Calculated properties

the reaction 1/2 W(s) + SiH4(g) → 1/2 WSi2(s) + 2 H2(g) was studied in optB88-vdW//rev-vdW-DF2 (remark: not checked against measurements), where its electronic reaction energy equals -0.47 eV, its reaction free energy with each gas at 1 bar (200 °C) equals -0.96 eV, its reaction free energy with each gas at 1 bar (300 °C) equals -1.05 eV and its reaction free energy with each gas at 1 bar (400 °C) equals -1.15 eV.
An O atom (neighbours Ga at 1.91 Å (which has 4 O), Ga at 1.92 Å (4 O), In at 2.26 Å (5 O); 1.64 Å from the defect) at an O vacancy (charge +2; the missing O was bonded to 3 Ga; nearest metals Ga at 1.9 Å, Ga at 2.1 Å, Ga at 2.4 Å, Ga at 3.1 Å and In at 3.3 Å) in amorphous In-Ga oxide (In:Ga = 1:2) (1 eV broadening, energy scale calibrated to ZnO's measured peak) was studied in r2SCAN with a full core hole (remark: such values missed their lab check; a learned potential made the glass), where its onset of the O K-edge absorption (where the cross-section reaches 0.25 Mb) equals 532.42 eV, its centroid of the O K-edge absorption (over 528 to 548 eV) equals 538.18 eV, its peak energy of the O K-edge absorption (1st of 3 peaks) equals 534.3 eV, its peak energy of the O K-edge absorption (2nd of 3 peaks) equals 536.8 eV and its peak energy of the O K-edge absorption (3rd of 3 peaks) equals 543.7 eV.